crystal & case & functional & remark & result \\
\hline
non-crystalline Ga-Zn oxide of metal composition Ga:Zn = 1:2 & Ga atom (bonded to 5 O; 3.68 Å from the defect) at interstitial H (charge +1; as a hydroxyl; nearest metals Zn at 2.3 Å, Zn at 2.5 Å, Ga at 2.6 Å, Zn at 2.8 Å and Ga at 2.9 Å) & LAK on r2SCAN geometries & such values missed their lab check; a learned potential made the glass; includes a lasting rearrangement of the glass & ⁷¹Ga NMR quadrupolar coupling parameter C_Q -25.8 MHz \\
non-crystalline In-Ga oxide of metal composition In:Ga = 1:5 & Ga atom (bonded to 4 O at 1.79 to 1.93 Å), defect-free, melt-quenched sample 5 & r2SCAN with semicore states & such values missed their lab check; a learned potential made the glass & ⁷¹Ga NMR quadrupolar coupling parameter C_Q -29.7 MHz \\
amorphous InGaZnO_x (In/Ga/Zn molar ratio 1/4/1) & Ga atom (bonded to 4 O at 1.78 to 1.86 Å), defect-free, melt-quenched sample 7 & r2SCAN with semicore states & such values missed their lab check; a learned potential made the glass & ⁷¹Ga NMR quadrupolar coupling parameter C_Q 21.8 MHz \\
amorphous In-Ga oxide (In:Ga = 1:1) & Ga atom (bonded to 4 O at 1.79 to 1.91 Å), defect-free, quenched sample 7 & LAK on r2SCAN geometries & such values missed their lab check; a learned potential made the glass & ⁷¹Ga NMR quadrupolar coupling parameter C_Q 20.8 MHz \\
non-crystalline Ga-Zn oxide of metal composition Ga:Zn = 5:1 & Ga atom (bonded to 4 O at 1.80 to 1.88 Å), defect-free, melt-quenched sample 6 & LAK on r2SCAN geometries & such values missed their lab check; a learned potential made the glass & ⁷¹Ga NMR quadrupolar coupling parameter C_Q -11.6 MHz \\
amorphous In-Ga-Zn oxide (In:Ga:Zn = 3:2:1) & Ga atom (bonded to 5 O at 1.82 to 2.18 Å), defect-free, quenched sample 7 & LAK on r2SCAN geometries & such values missed their lab check; a learned potential made the glass & ⁷¹Ga NMR quadrupolar coupling parameter C_Q -23.1 MHz \\
amorphous InGaZnO_x (In/Ga/Zn molar ratio 2/3/1) & Ga atom (bonded to 4 O; to 5 O without the defect; 3.49 Å from the defect) at an O vacancy (charge +2; the missing O was bonded to 2 In and 2 Ga; nearest metals Ga at 2.1 Å, In at 2.3 Å, Ga at 2.4 Å, In at 2.7 Å and Ga at 3.3 Å) & r2SCAN & such values missed their lab check; a learned potential made the glass & ⁷¹Ga NMR quadrupolar coupling parameter C_Q -11.9 MHz; asymmetry ηQ of the quadrupole coupling tensor 0.62 \\
Ga2O3 with an amorphous structure & Ga atom (neighbours O at 1.83, 1.85, 1.86, 1.93 and 2.31 Å; nearest metal Ga at 2.94 Å; 1.93 Å from the defect) at an O vacancy (charge +2; the missing O was bonded to 3 Ga; nearest metals Ga at 1.9 Å, Ga at 2.2 Å, Ga at 2.9 Å, Ga at 3.0 Å and Ga at 3.2 Å) & HSE06 on r2SCAN geometries & such values missed their lab check; a learned potential made the glass; includes a lasting rearrangement of the glass & ⁷¹Ga NMR quadrupolar coupling parameter C_Q 19.7 MHz; asymmetry ηQ of the quadrupole coupling tensor 0.64 \\
amorphous Ga-Zn oxide (Ga:Zn = 2:1) & Ga atom (bonded to 4 O; 3.60 Å from the defect) at an O vacancy (charge +2; the missing O was bonded to 2 Ga and 1 Zn; nearest metals Ga at 2.0 Å, Ga at 2.3 Å, Zn at 2.5 Å, Ga at 3.1 Å and Ga at 3.4 Å) & HSE06 on r2SCAN geometries & such values missed their lab check; a learned potential made the glass; includes a lasting rearrangement of the glass & ⁷¹Ga NMR quadrupolar coupling parameter C_Q 24.9 MHz \\
InGaZnO4 with an amorphous structure & Ga atom (bonded to 4 O; 2.89 Å from the defect) at an O vacancy holding one H (charge -1; as H on metal; the missing O was bonded to 1 Ga and 3 Zn; nearest metals Zn at 1.6 Å, Zn at 1.8 Å, Ga at 1.9 Å, Zn at 2.0 Å and In at 3.4 Å) & HSE06 on r2SCAN geometries & such values missed their lab check; a learned potential made the glass; metals trap two of the electrons, and in HSE06 such forms are almost never as stable as charge +1 & ⁷¹Ga NMR quadrupolar coupling parameter C_Q 17.3 MHz \\
non-crystalline In-Ga oxide of metal composition In:Ga = 1:2 & Ga atom (bonded to 4 O; 3.86 Å from the defect) at interstitial H (charge -1; as a hydroxyl; nearest metals Ga at 2.5 Å, In at 2.7 Å, Ga at 2.8 Å, Ga at 3.0 Å and In at 3.1 Å) & HSE06 on r2SCAN geometries & such values missed their lab check; a learned potential made the glass; metals trap two of the electrons, and in HSE06 such forms are almost never as stable as charge +1 & ⁷¹Ga NMR quadrupolar coupling parameter C_Q 24.1 MHz \\
amorphous InGaZnO_x (In/Ga/Zn molar ratio 2/1/2) & Ga atom (bonded to 4 O; 3.73 Å from the defect) at an O vacancy holding two H (charge 0; as two H on metals; the missing O was bonded to 1 In, 1 Ga and 1 Zn; nearest metals Ga at 1.7 Å, Zn at 2.1 Å, In at 2.2 Å, Zn at 3.4 Å and Ga at 3.5 Å) & r2SCAN & such values missed their lab check; a learned potential made the glass & ⁷¹Ga NMR quadrupolar coupling parameter C_Q 25.1 MHz; asymmetry ηQ of the quadrupole coupling tensor 0.07 \\